Computed values

With r2SCAN+rVV10, we obtain for Ti6Ge5 (010) (Ibam)/GdGaO3 (100) (Pnma) (remark: this method failed a lab check: work of separation) a separation work of 2.04 J/m².
With r2SCAN+rVV10, we obtain for Ti2AlC (0001) (P63/mmc)/Ca2Pt3O8 (0001) (R-3m) (remark: this method failed a lab check: work of separation) a separation work of 8.27 J/m².
With r2SCAN+rVV10, we obtain for F-43m GaAs(110) on Pnma SrTa2O6(100) a separation work of 0.94 J/m², a shortest interfacial contact distance of 2.03 Å and an interface dipole potential of 1.67 eV.
With r2SCAN+rVV10, we obtain for PrMg (110) (Pm-3m)/Si3N4 (10-10) (P31c) (remark: this method failed a lab check: work of separation) a separation work of 3.03 J/m².
Calculations on MoS2 (0001) (P63/mmc)/WSe2 (0001) (P63/mmc) with r2SCAN+rVV10 yield a separation work of 0.39 J/m², a shortest interfacial contact distance of 3.59 Å and an interface dipole potential of 0.22 eV.
With r2SCAN+rVV10, we obtain for VIr3 (110) (Pm-3m)/SrCN2 (01-12) (R-3m) (remark: this method failed a lab check: work of separation) a separation work of 1.83 J/m².
With r2SCAN+rVV10, we obtain for MoO2 (10-1) (P21/c)/YIr2 (110) (Fd-3m) a separation work of 2.64 J/m², a shortest interfacial contact distance of 2.14 Å and a Φ(MoO2) − Φ(YIr2) of 2.67 eV.
Calculations on I-42d AgAlSe2(101) on I-42d CuInSe2(101), fit 4 with r2SCAN+rVV10 yield a separation work of 0.58 J/m², a shortest interfacial contact distance of 2.38 Å and an interface dipole energy of 0.19 eV.
With r2SCAN+rVV10, we obtain for NbN (10-10) (P-6m2)/MgTa2O6 (100) (P42/mnm) (remark: this method failed a lab check: work of separation) a separation work of 0.71 J/m².
With r2SCAN+rVV10, we obtain for the Ru-terminated RuSi (111) (caesium chloride structure)/Cd (0001) interface an ideal work of separation (W_sep) of 2.34 J/m², a Wad (capped at 2γ_metal) of 0.92 J/m², a Young contact angle θY of 0 ° and an interfacial distance of 1.96 Å.
With r2SCAN+rVV10, we obtain for the LiYF4 (112) (scheelite structure)/Zr (0001) interface (remark: this method failed a lab check: a work of adhesion's change between two substrates) an ideal work of separation (W_sep) of 0.97 J/m², a Wad (capped at 2γ_metal) of 0.97 J/m² and a Young contact angle θY of 120 °.
Calculations on TmTl (100) (Pm-3m)/VN (100) (Fm-3m) with r2SCAN+rVV10 yield a separation work of 2.84 J/m², a shortest interfacial contact distance of 2.22 Å and a Φ(TmTl) − Φ(VN) of -0.16 eV.
Calculations on the Nb-terminated Nb2AlC (0001) (211 MAX structure)/NiAl (110) interface with r2SCAN+rVV10 yield an ideal work of separation (W_sep) of 4.37 J/m², a Wad (capped at 2γ_metal) of 4.00 J/m², a Young contact angle θY of 0 ° and an interfacial distance of 2.22 Å.
Calculations on Ga2O3 (100) (C2/m)/SrAl4O7 (100) (C2/c) with r2SCAN+rVV10 yield a separation work of 0.78 J/m², a shortest interfacial contact distance of 1.94 Å and an interface dipole potential of 1.03 eV.
Calculations on R-3 MnTiO3(10-14) on R-3c LaAlO3(11-20) with r2SCAN+rVV10 yield a separation work of 1.94 J/m², a shortest interfacial contact distance of 1.91 Å and an interface dipole potential of 0.18 eV.
With r2SCAN+rVV10, we obtain for TaON (100) (P21/c)/Ba2ZrS4 (001) (I4/mmm) a separation work of 1.06 J/m², a shortest interfacial contact distance of 2.56 Å and an interface dipole potential of 1.41 eV.
With r2SCAN+rVV10, we obtain for BaMg2Sb2 (0001) (P-3m1)/Ca5P3O12F (0001) (P63/m) a separation work of 0.95 J/m², a shortest interfacial contact distance of 1.99 Å and an interface dipole potential of 1.21 eV.
With r2SCAN+rVV10, we obtain for the CaTiO3 (100) (orthorhombic perovskite structure)/Mo (110) interface (remark: this method failed a lab check: a work of adhesion's change between two substrates) an ideal work of separation (W_sep) of 2.03 J/m², a Wad (capped at 2γ_metal) of 2.03 J/m² and a Young contact angle θY of 113 °.
With r2SCAN+rVV10, we obtain for Bi2Te3 (0001) (R-3m)/ThO2 (111) (Fm-3m) a separation work of 0.32 J/m², a shortest interfacial contact distance of 3.15 Å and an interface dipole potential of 0.11 eV.
With r2SCAN+rVV10, we obtain for P63/mmc Ti2AlC(0001) on Fm-3m YSe(100) a separation work of 2.17 J/m², a shortest interfacial contact distance of 2.60 Å and a Φ(Ti2AlC) − Φ(YSe) of 2.06 eV.
With r2SCAN+rVV10, we obtain for TiN(001) on NiGe(210) (MnP structure) an ideal work of separation (W_sep) of 1.47 J/m², a Wad (capped at 2γ_metal) of 1.47 J/m², a Young contact angle θY of 100 ° and an interfacial distance of 2.46 Å.
Calculations on Pa-3 MgTe2(110) on F-43m InP(110) with r2SCAN+rVV10 yield a separation work of 0.77 J/m², a shortest interfacial contact distance of 2.49 Å and an interface dipole potential of -0.12 eV.
Calculations on InGaAs2 (112) (P-4m2) [zincblende (110)]/BeTe (110) (F-43m) with r2SCAN+rVV10 yield a separation work of 1.31 J/m², a shortest interfacial contact distance of 2.21 Å and an interface dipole energy of -0.04 eV.
With r2SCAN+rVV10, we obtain for I-4 Ti3Ge(110) on Fm-3m Ca(111) a separation work of 1.73 J/m², a shortest interfacial contact distance of 2.96 Å and a Φ(Ti3Ge) − Φ(Ca) of 0.59 eV.